formula & symmetry & theory & energy of formation [eV per atom] \\
\hline
Cs2Cu4ClF11 & C2, #5 & r²SCAN & -2.03 \\
PtI3Cl & Cc, #9 & r2SCAN+rVV10 & -0.29 \\
GaMo4S8 & F-43m, #216 & r²SCAN & -0.93 \\
dirubidium manganese tetrachloride (Rb2MnCl4) & I4/mmm, #139 & r2SCAN+U & -2.02 \\